DFT results

According to r²SCAN, Hg substituting for Ga in CuGaSnSe4 (I-4) (1 in 5) has an a of 5.633 angstrom, a cell length c of 11.24 angstrom, a ⟨d⟩ from the doped site to its 4 NNs of 2.657 angstrom and a lattice volume change on a per-atom basis of 1.242 %. At the r²SCAN level, MgCa5Se6 (P-62m) shows a conduction-band effective mass of 0.31 m_e.